Computed values

At the HLE17 level, Rb3K3Cd6As4P2 (space group C2/m) shows a conduction-band effective mass of 0.04 m_0.

According to DFT (r2SCAN), CaEuFe4Si4 (space group Cmmm) (remark: doubtful: it relaxed to a cell whose proportions differ from the given one's by over 8%) has a magnetic moment per atom of 1.52 μB/atom.

At the PBEsol+DMFT level, Sn substituting for Ti in Sc2TiInO (space group P4/mmm) (1 in 6) shows a long-time d-shell moment in the paramagnet (maximum over sites) of 1.366 μB and a maximum equal-time d-shell moment of 1.980 μB.

At the optB88-vdW level, a Ta-on-Nb substitution (Ta(Nb)) in NbRh2Pt (space group P4/mmm) (1 in 8) (remark: doubtful: it includes the strain energy of another functional's geometry) shows a substitutional energy of -0.33 eV.

According to HISS+SOC, Pt8AgPd3Ge4 (space group Cm) has a theoretical band gap of 0.00 eV.

According to PET-OMat-S (machine-learned potential), Se substituting for S (site 4 of 6) in TlSbP2S6 (space group P21) (1 in 24) has a substitutional energy of 0.25 eV.

According to BLYP, Co2PdPtNi5 (space group Cm) has a magnetic moment per atom of 0.82 μB/atom.

At the vdW-DF-C09 level, Ca substituting for Hf in 1T-HfTe2 (space group P-3m1) (1 in 9) shows a density of states within about 0.4 eV of the Fermi energy of 0.282 states/eV per atom.

According to DFT-PBEsol, a Fe-on-Rh substitution (Fe(Rh)) in arsenopyrite-type RhP2 (1 in 12) has a theoretical maximum gap around the Fermi energy of 0.432 eV and a theoretical electronic gap between occupied and empty levels of 0.000 eV. In experiments on undoped RhP2 (P21/c), the optical gap is 1.0 eV (300 K, direct, approximate).

According to PET-OMat-S (machine-learned potential), the (111) surface of CuSn2 (space group Fm-3m) (7.4 Å film) has a surface energy of 0.44 J/m^2.

According to DFT (LDA), CaNbGe (space group I4/mmm) has a density of states within about 0.4 eV of the Fermi energy of 0.623 states/eV per atom.

According to OFR2, a neutral Ir monovacancy (V(Ir)) in WMoIr3Co3 (space group P-6m2) (24-atom cell, from the pure elements) (remark: doubtful: it includes the strain energy of another functional's geometry) has a defect formation energy of 2.77 eV.